First-principles data

Task: estimate the r2SCAN meta-GGA result for Nb₃CAs₂ in P6₃/mmc.
Answer: density 7.91 g/cm³, energy above competing phases -16 meV/atom, cohesive energy 6.22 eV/atom and states at Fermi level 0.24 per eV per atom

Q: What does r2SCAN meta-GGA give for D023-ZrGa₃?
A: The density is 7.32 g/cm³, the energy above competing phases is -40 meV/atom, the cohesive energy is 4.07 eV/atom and the states at Fermi level is 0.21 per eV per atom.

Q: What does r2SCAN meta-GGA give for CdGeN₂ in I-42d?
A: The density is 6.74 g/cm³.

Q: What does r2SCAN meta-GGA give for PtCu in P-6m2?
A: The density is 15.72 g/cm³, the energy above competing phases is 23 meV/atom, the cohesive energy is 4.95 eV/atom and the states at Fermi level is 0.39 per eV per atom.
In experiments on PtCu (hongshiite, R-3m), the density is 15.63 g/cm³.

Task: estimate the rev-vdW-DF2 result for PbSc₂Br₆Cl₂ in P2.
Answer: density 4.08 g/cm³ and energy above competing phases 55 meV/atom

Q: What does r2SCAN meta-GGA give for RbZn₂Cl₅ in P31m?
A: The density is 2.97 g/cm³, the energy above competing phases is 5 meV/atom and the cohesive energy is 2.89 eV/atom.

Q: What does r2SCAN meta-GGA give for Tl2AgCuS2 in P21/c?
A: The density is 6.85 g/cm³, the energy above competing phases is 45 meV/atom and the cohesive energy is 3.09 eV/atom.

Q: What does r2SCAN meta-GGA give for Ca₂PdB₂N₂ in Immm?
A: The density is 4.06 g/cm³, the cohesive energy is 5.21 eV/atom and the states at Fermi level is 0.142 per eV per atom.

Task: estimate the r²SCAN+rVV10 result for KAu₂Bi in P4/nmm.
Answer: density 9.49 g/cm³, energy above competing phases 88 meV/atom and cohesive energy 2.97 eV/atom

Q: What does r²SCAN+rVV10 give for Si₃As₂PCl₃ in P31m?
A: The density is 2.87 g/cm³, the energy above competing phases is 31 meV/atom and the cohesive energy is 3.79 eV/atom.

Q: What does r2SCAN meta-GGA give for LiNiPt₂Sn₂ in Cmmm?
A: The density is 10.30 g/cm³, the energy above competing phases is 108 meV/atom, the cohesive energy is 4.45 eV/atom and the states at Fermi level is 0.26 per eV per atom.

Q: What does r2SCAN meta-GGA give for MgTi₅As₂O₁₆ in Cmmm?
A: The density is 4.59 g/cm³, the energy above competing phases is 45 meV/atom and the cohesive energy is 5.86 eV/atom.